Computed values

When an O atom (bonded to 3 Ga at 1.85 to 1.99 Å) (the higher in coupling of 2 such) in a-Ga2O3 (undefected host, quenched structure no. 3) is calculated with r2SCAN meta-GGA (remark: such values missed their lab check; a learned potential made the glass), the NQCC C_Q for ¹⁷O is 4.75 MHz and the electric field gradient asymmetry parameter is 0.46. We ran r2SCAN meta-GGA on an O atom (bonded to 1 Ga and 2 Zn; 3.23 Å from the defect) at an O vacancy (charge +2; the missing O was bonded to 1 In, 1 Ga and 1 Zn; nearest metals Ga at 1.8 Å, Zn at 1.8 Å, In at 2.2 Å, Zn at 2.8 Å and Zn at 3.3 Å) in reduced-density amorphous InGaZnO4 (ρ = 5.53 g cm⁻³) (remark: such values missed their lab check; a learned potential made the glass) and found that its NQCC C_Q for ¹⁷O is 4.54 MHz and its electric field gradient asymmetry parameter is 0.70.